Simulation summary

interstitial C near the interface of SiO2 on the polar faces of 4H-SiC (0.9 Å into the amorphous SiO2 from interface 2, the C face, (000-1), of 4H-SiC against SiO2, bonded to 2 O + 1 Si at charge +1, bonded to 2 O + 2 Si at charge -2) was studied in DFT-HSE06 (remark: one site in one model; the defect moves or rebonds away from this site; this method missed its lab check), where its isotropic C-13 hyperfine coupling of the atom with the most spin (charge state +1) equals 70.4 MHz.